Computed values

non-crystalline InGaZnO4, O atom (neighbours Ga at 1.91 Å (which has 5 O), Zn at 2.01 Å (5 O), In at 2.08 Å (4 O); 2.61 Å from the defect) at an O vacancy (charge 0; the missing O was bonded to 2 In, 1 Ga and 1 Zn; nearest metals In at 1.8 Å, Zn at 1.9 Å, Ga at 2.2 Å, In at 2.7 Å and Zn at 3.2 Å)
functional: r²SCAN
remark: not checked against measurements; a learned potential made the glass; with the core hole its sign may differ
initial-state O 1s core-level binding energy shift relative to the O average in the defect-free film: -0.10 eV
initial-state ΔBE(O 1s) vs. the same atom without the defect: 0.51 eV

α-cristobalite SiO2 cut along the (101) plane and hydroxylated to 4.9 Q³ Si–OH groups per nm², etch step (*O)3Zr(OH) + HF(g) + H2O(g) → (*O)3ZrF + H2O(g) + H2O(g) (HF replacing OH, with H2O as the proton's relay; Zr in place of the reacting Si atom), in-plane cell area of 1.63 nm²
functional: RPBE//r2SCAN+rVV10
remark: r2SCAN+rVV10 missed its lab check on barriers; a barrierless path may exist; a higher saddle may lie on the way; the saddle covers only a later part of the step; the saddle may be that of another motion
activation energy Ea referenced to the path's starting point: 0.30 eV
transition state energy ETS referenced to the free reactants: -1.17 eV
max(E_later − E_earlier) over all pairs of states on the reaction pathway, desorption included: 0.78 eV